- scheelite-type LuVO4 in I41/a, electrons: r2SCAN + SOC S (900 K, doping 1e+18 cm⁻³) -791 uV/K, S (900 K, doping 1e+19 cm⁻³) -592 uV/K, S (900 K, doping 1e+20 cm⁻³) -396 uV/K, S (900 K, doping 1e+21 cm⁻³) -210 uV/K